Task: estimate the PET-MAD-S 1.6 (machine-learned potential) result for the (111) facet of TaFr2Cl6 (No. 225) (t_film = 12.0 Å).
Answer: surface energy per unit area 0.12 J m-2